{"compound": "La6Ga2NO", "space_group": "Fm-3m", "method": "PET-OMAD-S (machine-learned potential)", "atomic volume [A^3/atom]": 25.1}
{"compound": "GaSF", "space_group": "R3m", "system": "at 6 GPa", "method": "PET-OMAD-S+D3(BJ) (machine-learned potential)", "atomic volume [A^3/atom]": 16.3}
{"compound": "Pt2B", "space_group": "P63/mmc", "system": "+1.5% biaxial strain parallel to (0001)", "method": "OFR2", "atomic volume [A^3/atom]": 12.9}
{"compound": "Cr3MnSn2", "space_group": "P4mm", "method": "DFT-LDA", "atomic volume [A^3/atom]": 13.5}
{"compound": "gamma TiAl", "method": "OFR2", "atomic volume [A^3/atom]": 15.9}
{"compound": "Sn3Ge2", "space_group": "R3m", "method": "optB88-vdW", "atomic volume [A^3/atom]": 31.5}
{"compound": "Sr2CuZn", "space_group": "R3m", "method": "PET-MAD-S 1.6 (machine-learned potential)", "atomic volume [A^3/atom]": 33.1}
{"compound": "Ti6AlIn2N3", "space_group": "C2/m", "method": "SevenNet-0 (machine-learned potential)", "atomic volume [A^3/atom]": 14.1}